First-principles data

## an isolated pair of neutral Cu and Xe atoms, lowest electronic state found, relative to the separate atoms
scalar-relativistic LDA results
remark: not checked against measurements
V(r = 0.3 Å): 9438.7 eV
V(r = 0.35 Å): 6342.8 eV
V(r = 0.4 Å): 4460.5 eV
V(r = 0.45 Å): 3155.8 eV
V(r = 0.5 Å): 2252.1 eV
V(r = 0.6 Å): 1233.3 eV

## single gas-phase pair of neutral Al and Mn atoms, lowest electronic state found, relative to the separate atoms
scalar-relativistic MP2 results
remark: not checked against measurements
V(r = 0.15 Å): 11078.1 eV
V(r = 0.2 Å): 6323.5 eV
V(r = 0.25 Å): 4013.3 eV
V(r = 0.3 Å): 2703.3 eV
V(r = 0.35 Å): 1824.9 eV
V(r = 0.4 Å): 1266.8 eV

## single gas-phase pair of neutral F and Pb atoms, lowest electronic state found, relative to the separate atoms
scalar-relativistic CCSD(T) results
remark: not checked against measurements
V(r = 0.8 Å): 229.7 eV

## single gas-phase pair of neutral Ne and Tc atoms, lowest electronic state found, relative to the separate atoms
scalar-relativistic LDA results
remark: not checked against measurements
V(r = 0.2 Å): 8114.0 eV
V(r = 0.25 Å): 5030.0 eV
V(r = 0.3 Å): 3272.1 eV
V(r = 0.35 Å): 2232.5 eV
V(r = 0.4 Å): 1588.9 eV
V(r = 0.45 Å): 1164.8 eV

## single gas-phase pair of neutral Cr and Ba atoms, lowest electronic state found, relative to the separate atoms
scalar-relativistic LDA results
remark: not checked against measurements
V(r = 0.7 Å): 636.0 eV
V(r = 0.8 Å): 396.1 eV
V(r = 0.9 Å): 247.4 eV
V(r = 1 Å): 153.5 eV
V(r = 1.1 Å): 98.01 eV
V(r = 1.2 Å): 64.18 eV

## single gas-phase pair of neutral Na and W atoms, lowest electronic state found, relative to the separate atoms
scalar-relativistic ωB97M-V results
remark: not checked against measurements
V(r = 0.6 Å): 644.8 eV
V(r = 0.7 Å): 368.9 eV
V(r = 0.8 Å): 224.5 eV

## single gas-phase pair of neutral Fe and Mo atoms, lowest electronic state found, relative to the separate atoms
scalar-relativistic r2SCAN results
remark: not checked against measurements
V(r = 2 Å): -0.914 eV

## single gas-phase pair of neutral Zr and Te atoms, lowest electronic state found, relative to the separate atoms
scalar-relativistic MP2 results
remark: not checked against measurements
V(r = 0.4 Å): 5643.7 eV
V(r = 0.45 Å): 4036.0 eV
V(r = 0.5 Å): 2997.3 eV
V(r = 0.6 Å): 1734.5 eV
V(r = 0.7 Å): 1021.0 eV
V(r = 0.8 Å): 610.7 eV

## single gas-phase pair of neutral He and As atoms, lowest electronic state found, relative to the separate atoms
scalar-relativistic Hartree-Fock results
remark: not checked against measurements
V(r = 2.2 Å): 0.680 eV
V(r = 2.4 Å): 0.384 eV
V(r = 2.6 Å): 0.215 eV
V(r = 2.8 Å): 0.119 eV
V(r = 3 Å): 0.066 eV

## single gas-phase pair of neutral Li and Tc atoms, lowest electronic state found, relative to the separate atoms
scalar-relativistic CCSD(T) results
remark: not checked against measurements
V(r = 0.8 Å): 63.74 eV
V(r = 0.9 Å): 39.70 eV
V(r = 1 Å): 24.71 eV
V(r = 1.1 Å): 15.49 eV
V(r = 1.2 Å): 9.923 eV
V(r = 1.3 Å): 6.601 eV

## an isolated pair of neutral Mo and Bi atoms, lowest electronic state found, relative to the separate atoms
scalar-relativistic r2SCAN results
remark: not checked against measurements; lacks spin-orbit coupling, which matters here
V(r = 2 Å): 3.303 eV
V(r = 2.2 Å): -0.081 eV
V(r = 2.4 Å): -1.361 eV

## an isolated pair of neutral Ti and Y atoms, lowest electronic state found, relative to the separate atoms
scalar-relativistic Hartree-Fock results
remark: not checked against measurements
V(r = 2 Å): 3.657 eV
V(r = 2.2 Å): 1.982 eV

## single gas-phase pair of neutral Ne and As atoms, lowest electronic state found, relative to the separate atoms
scalar-relativistic ωB97M-V results
remark: not checked against measurements
V(r = 0.45 Å): 909.0 eV
V(r = 0.5 Å): 670.6 eV
V(r = 0.6 Å): 392.3 eV
V(r = 0.7 Å): 238.6 eV
V(r = 0.8 Å): 142.5 eV
V(r = 0.9 Å): 85.00 eV

## single gas-phase pair of neutral Mo and La atoms, lowest electronic state found, relative to the separate atoms
scalar-relativistic ωB97M-V results
remark: not checked against measurements
V(r = 0.35 Å): 8844.1 eV
V(r = 0.4 Å): 6091.5 eV
V(r = 0.45 Å): 4383.6 eV
V(r = 0.5 Å): 3243.0 eV
V(r = 0.6 Å): 1838.5 eV
V(r = 0.7 Å): 1060.2 eV

## single gas-phase pair of neutral Rh and Bi atoms, lowest electronic state found, relative to the separate atoms
scalar-relativistic ωB97M-V results
remark: not checked against measurements; lacks spin-orbit coupling, which matters here
V(r = 1.2 Å): 135.2 eV
V(r = 1.3 Å): 87.76 eV
V(r = 1.4 Å): 56.59 eV
V(r = 1.5 Å): 36.01 eV
V(r = 1.6 Å): 22.22 eV
V(r = 1.8 Å): 7.131 eV

## an isolated pair of neutral Mn and Cu atoms, lowest electronic state found, relative to the separate atoms
scalar-relativistic ωB97M-V results
remark: not checked against measurements
V(r = 1.2 Å): 31.26 eV
V(r = 1.3 Å): 20.45 eV
V(r = 1.4 Å): 12.96 eV
V(r = 1.5 Å): 8.094 eV
V(r = 1.6 Å): 4.939 eV
V(r = 1.8 Å): 1.459 eV

## an isolated pair of neutral H and Fe atoms, lowest electronic state found, relative to the separate atoms
scalar-relativistic Hartree-Fock results
remark: not checked against measurements
V(r = 0.6 Å): 35.51 eV
V(r = 0.7 Å): 21.22 eV
V(r = 0.8 Å): 13.18 eV
V(r = 0.9 Å): 8.313 eV
V(r = 1 Å): 5.147 eV
V(r = 1.1 Å): 2.911 eV

## single gas-phase pair of neutral O and I atoms, lowest electronic state found, relative to the separate atoms
scalar-relativistic MP2 results
remark: not checked against measurements
V(r = 1.1 Å): 40.97 eV
V(r = 1.2 Å): 22.56 eV
V(r = 1.3 Å): 11.37 eV
V(r = 1.4 Å): 4.713 eV
V(r = 1.5 Å): 0.893 eV
V(r = 1.6 Å): -1.089 eV

## an isolated pair of neutral I and Re atoms, lowest electronic state found, relative to the separate atoms
scalar-relativistic PBE0 results
remark: not checked against measurements
V(r = 0.4 Å): 8522.4 eV
V(r = 0.45 Å): 5908.0 eV
V(r = 0.5 Å): 4235.9 eV
V(r = 0.6 Å): 2337.1 eV
V(r = 0.7 Å): 1344.6 eV
V(r = 0.8 Å): 798.3 eV

## single gas-phase pair of neutral S and As atoms, lowest electronic state found, relative to the separate atoms
scalar-relativistic MP2 results
remark: not checked against measurements
V(r = 0.9 Å): 133.7 eV
V(r = 1 Å): 87.99 eV
V(r = 1.1 Å): 57.23 eV
V(r = 1.2 Å): 35.91 eV
V(r = 1.3 Å): 21.26 eV
V(r = 1.4 Å): 11.43 eV

## single gas-phase pair of neutral Se and Bi atoms, lowest electronic state found, relative to the separate atoms
scalar-relativistic Hartree-Fock results
remark: not checked against measurements; lacks spin-orbit coupling, which matters here
V(r = 1.8 Å): 8.358 eV
V(r = 2 Å): 2.533 eV
V(r = 2.2 Å): 0.234 eV

## an isolated pair of neutral O and Zn atoms, lowest electronic state found, relative to the separate atoms
scalar-relativistic PBE0 results
remark: not checked against measurements
V(r = 0.4 Å): 925.8 eV
V(r = 0.45 Å): 645.5 eV
V(r = 0.5 Å): 459.8 eV
V(r = 0.6 Å): 248.2 eV
V(r = 0.7 Å): 142.9 eV
V(r = 0.8 Å): 85.09 eV

## single gas-phase pair of neutral P and Tc atoms, lowest electronic state found, relative to the separate atoms
scalar-relativistic CCSD(T) results
remark: not checked against measurements
V(r = 0.2 Å): 11601.9 eV
V(r = 0.25 Å): 7103.7 eV
V(r = 0.3 Å): 4662.1 eV
V(r = 0.35 Å): 3246.6 eV
V(r = 0.4 Å): 2319.1 eV
V(r = 0.45 Å): 1654.3 eV

## single gas-phase pair of neutral B and F atoms, lowest electronic state found, relative to the separate atoms
scalar-relativistic r2SCAN results
remark: not checked against measurements
V(r = 0.25 Å): 702.9 eV
V(r = 0.3 Å): 480.6 eV
V(r = 0.35 Å): 348.8 eV
V(r = 0.4 Å): 260.5 eV
V(r = 0.45 Å): 192.4 eV
V(r = 0.5 Å): 139.3 eV

## single gas-phase pair of neutral Ar and In atoms, lowest electronic state found, relative to the separate atoms
scalar-relativistic CCSD(T) results
remark: not checked against measurements
V(r = 0.7 Å): 557.7 eV
V(r = 0.8 Å): 337.5 eV
V(r = 0.9 Å): 214.2 eV
V(r = 1 Å): 142.0 eV
V(r = 1.1 Å): 96.94 eV
V(r = 1.2 Å): 67.18 eV

## single gas-phase pair of neutral Ru and Sb atoms, lowest electronic state found, relative to the separate atoms
scalar-relativistic Hartree-Fock results
remark: not checked against measurements
V(r = 0.8 Å): 632.5 eV
V(r = 0.9 Å): 398.5 eV
V(r = 1 Å): 259.4 eV
V(r = 1.1 Å): 171.6 eV
V(r = 1.2 Å): 114.1 eV
V(r = 1.3 Å): 76.42 eV

## single gas-phase pair of neutral Ni and Pt atoms, lowest electronic state found, relative to the separate atoms
scalar-relativistic r2SCAN results
remark: not checked against measurements
V(r = 0.35 Å): 7707.4 eV
V(r = 0.4 Å): 5218.8 eV
V(r = 0.45 Å): 3661.8 eV
V(r = 0.5 Å): 2634.9 eV
V(r = 0.6 Å): 1398.0 eV
V(r = 0.7 Å): 757.7 eV

## single gas-phase pair of neutral Cr and Ga atoms, lowest electronic state found, relative to the separate atoms
scalar-relativistic ωB97M-V results
remark: not checked against measurements
V(r = 1.2 Å): 39.81 eV
V(r = 1.3 Å): 25.82 eV
V(r = 1.4 Å): 16.82 eV
V(r = 1.5 Å): 11.06 eV
V(r = 1.6 Å): 7.313 eV
V(r = 1.8 Å): 2.840 eV

## an isolated pair of neutral Cu and Ta atoms, lowest electronic state found, relative to the separate atoms
scalar-relativistic Hartree-Fock results
remark: not checked against measurements; lacks spin-orbit coupling, which matters here
V(r = 1 Å): 144.7 eV
V(r = 1.1 Å): 89.31 eV
V(r = 1.2 Å): 55.92 eV
V(r = 1.3 Å): 35.68 eV
V(r = 1.4 Å): 23.34 eV
V(r = 1.5 Å): 15.69 eV

## single gas-phase pair of neutral Ga and Cs atoms, lowest electronic state found, relative to the separate atoms
scalar-relativistic CCSD(T) results
remark: not checked against measurements
V(r = 0.45 Å): 3358.3 eV
V(r = 0.5 Å): 2422.7 eV
V(r = 0.6 Å): 1363.3 eV
V(r = 0.7 Å): 815.0 eV
V(r = 0.8 Å): 495.1 eV
V(r = 0.9 Å): 304.2 eV

## single gas-phase pair of neutral Fe and Ga atoms, lowest electronic state found, relative to the separate atoms
scalar-relativistic PBE0 results
remark: not checked against measurements
V(r = 2 Å): -0.474 eV
V(r = 2.2 Å): -1.219 eV

## an isolated pair of neutral Na and Mo atoms, lowest electronic state found, relative to the separate atoms
scalar-relativistic ωB97M-V results
remark: not checked against measurements
V(r = 1.1 Å): 57.39 eV
V(r = 1.2 Å): 38.55 eV
V(r = 1.3 Å): 26.11 eV
V(r = 1.4 Å): 17.61 eV
V(r = 1.5 Å): 12.13 eV
V(r = 1.6 Å): 8.550 eV